First-principles data

Task: estimate the r2SCAN meta-GGA result for Ag3Au12Sn (P4/mmm, tetragonal).
Answer: states at Fermi level with spin-orbit coupling 0.31 per eV per atom